compound & space group & method & Debye velocity v$_{D}$ [km/s] & highest acoustic velocity v$_{max}$ over all propagation directions [km/s] & min. single-crystal sound speed (all directions) [km/s] & acoustic impedance Z (polycrystal) [MRayl] & minimum lattice thermal conductivity at 300 K (Cahill model) [W/(m K)] \\
\hline
MoTa$_{12}$O$_{33}$ & C2, no. 5 & r²SCAN & 3.60 & 7.32 & 2.64 & 46.4 & 1.06 \\
stannite-type GaZn$_{2}$CuSe$_{4}$ & - & r²SCAN & 2.65 & 4.79 & 1.89 & 24.3 & 0.61 \\
Ba2S3 & I41md & r²SCAN & 2.12 & 4.37 & 1.57 & 15.6 & 0.43 \\
CuAu-ordered In$_{0.5}$Al$_{0.5}$As & - & r²SCAN & 3.03 & 5.21 & 2.24 & 23.3 & 0.62 \\
double perovskite GaNaK$_{2}$F$_{6}$ & - & r²SCAN & 3.34 & 5.57 & 2.78 & 17.9 & 0.97 \\
KAsO$_{3}$ & P$\bar{1}$, no. 2 & r²SCAN & 2.00 & 4.29 & 1.03 & 10.6 & 0.56 \\
Ba$_{4}$P$_{2}$O & P2$_{1}$/c, no. 14 & r²SCAN & 2.32 & 4.01 & 1.71 & 17.8 & 0.43 \\
In$_{2}$Ca$_{3}$O$_{6}$ & Pmc2$_{1}$, no. 26 & r²SCAN & 3.81 & 7.43 & 2.81 & 32.3 & 1.11 \\
La$_{2}$OS$_{2}$ & P2$_{1}$/c, no. 14 & r²SCAN & 2.92 & 5.20 & 2.21 & 25.9 & 0.66 \\
Mg2ZnTe3 & Cc & r²SCAN+rVV10 & 2.13 & 4.08 & 1.49 & 16.7 & 0.41 \\
Be$_{2}$MgTe$_{3}$ & Cmc2$_{1}$, no. 36 & r²SCAN & 2.72 & 4.64 & 2.25 & 19.8 & 0.56 \\
AlSiCN & P3m1 & r²SCAN & 7.67 & 12.04 & 6.23 & 37.2 & 1.69 \\